Computed values

Task: estimate the GGA-PBEsol result for a (001) slab of Ti-In compound Ti<sub>5</sub>In<sub>6</sub> (Immm) (thickness t = 6.6 Å).
Answer: work function 4.07 eV

Task: estimate the GGA-PBEsol result for Ti<sub>Hf</sub> in Hf-Cu-Sn compound HfCuSn (P4/nmm) (site fraction 1/8).
Answer: unit cell dimension a 3.962 Å, unit cell dimension c 6.899 Å, mean distance between the dopant and its 9 nearest neighbours 2.960 Å and volume change per atom -0.739 %

Task: estimate the vdW-DF-cx result for a two-dimensional (2D) nanosheet of Pt<sub>3</sub>TeS<sub>4</sub>Se (R3) (thickness of 2 layers) (remark: doubtful).
Answer: CBM depth below vacuum 4.14 eV

Q: What does r2SCAN meta-GGA give for W substituting for Nb in CsNbCl6 (R-3m) (1 in 4)?
A: The net μ<sub>spin</sub> per cell is 1 μ_B and the maximum site-projected spin moment is 0.680 μ_B.

Q: What does HSE06 hybrid DFT give for neutral V<sub>Cd</sub> in K-Cd-Sn compound K<sub>2</sub>CdSn (Cmcm) (calculated in a cell of 32 atoms)?
A: The calculated ε(lowest unoccupied) − ε(highest occupied) is 0.000 eV.

Q: What does r2SCAN meta-GGA give for Sb<sub>Te</sub> (site 2 of 3) in Pb<sub>2</sub>SeTe (Pm) (site fraction 1/6)?
A: The unit cell dimension a is 6.425 Å, the b-axis lattice constant is 6.321 Å, the unit cell dimension c is 10.04 Å, the mean distance between the dopant and its 6 nearest neighbours is 3.158 Å and the volume change per atom is -1.648 %.

Task: estimate the r2SCAN meta-GGA result for Zr5FeZn4 (P4/mmm).
Answer: formation energy from the elements -0.27 eV per atom

Q: What does OFR2 give for Pt<sub>Pd</sub> (site 4 of 4) in Nb-Pd-In compound Nb<sub>2</sub>Pd<sub>9</sub>In (P4/mmm) (site fraction 1/18) (remark: doubtful: it includes the strain energy of another functional's geometry)?
A: The substitutional energy is -0.26 eV.

Q: What does MACE-MPA-0 (machine-learned potential) give for the Ti-Ir-Co-Al compound TiIrCoAl (P4mm)?
A: The elastic stiffness constant C<sub>44</sub> is 105.5 GPa, the Poisson's ratio (Hill) is 0.329, the isotropic aggregate V<sub>P</sub> is 5.597 km s⁻¹, the v<sub>t</sub> (polycrystal) is 2.826 km s⁻¹ and the Debye temperature Θ<sub>D</sub> from the average sound velocity is 396.8 K.

Task: estimate the PBEsol+U result for Au<sub>Ni</sub> in Mg<sub>2</sub>NiO<sub>4</sub> (magnesium nickel oxide) (Imma) (site fraction 1/8).
Answer: calculated ε(lowest unoccupied) − ε(highest occupied) 0.000 eV

Q: What does r2SCAN meta-GGA give for the Co-Ir-Al-Ga compound Co<sub>3</sub>IrAlGa<sub>3</sub> (Pmmm) (remark: doubtful: the cells may be in different spin or electronic states, so their differences needn't come from the stated change)?
A: The density of electronic states g(E) within roughly 0.4 eV on either side of the Fermi level is 0.481 states/eV per atom, the modulus of rigidity (Hill average) is 94.85 GPa, the E<sub>VRH</sub> is 247.7 GPa and the mixing enthalpy with respect to Pmmm Co<sub>3</sub>IrAl<sub>4</sub> and Pmmm Co<sub>3</sub>IrGa<sub>4</sub> is 28.34 meV atom⁻¹.

Q: What does HSE06 hybrid DFT give for a neutral O vacancy (site 3 of 7) in BaCrP2O7 (P-1) (44-atom cell)?
A: The calculated maximum gap around the Fermi energy is 4.096 eV, the calculated ε(lowest unoccupied) − ε(highest occupied) is 4.096 eV, the net μ<sub>spin</sub> per cell is 16 μ_B and the maximum site-projected spin moment is 3.346 μ_B.